{"formula": "β-trisilicon tetranitride", "case": "(P_Si–B_Si) defect complex, net charge 0 e", "xc": "r2SCAN meta-GGA", "Bader charge of N (one atom 3.0 Å from the defect's centre) [e]": -2.23, "Bader charge of Si (mean over 2 atoms 3.2 Å from the defect's centre) [e]": 3.08, "Bader charge of Si (one atom 3.8 Å from the defect's centre) [e]": 3.08, "Bader charge of Si (one atom 4.2 Å from the defect's centre) [e]": 3.08, "Bader charge of Si (one atom 4.4 Å from the defect's centre) [e]": 3.08}